Simulation summary

[r2SCAN+rVV10] Ge(111), with one H on each top Ge atom, etch step (*Ge)GeH3 → *GeH + GeH2(g) (GeH2 leaving; once the site has reacted with 2 H2), 1.25 nm² cell (remark: the saddle covers only part of the step): Ge-H distance at the transition state (a bond that the reaction forms) = 2.24 Å, germanium–hydrogen separation in the transition state for the bond that breaks = 1.54 Å, scissile Ge–Ge bond length in the transition-state geometry = 2.84 Å, lower bound on the wavenumber of the unstable (imaginary) mode at the TS = 619 cm^-1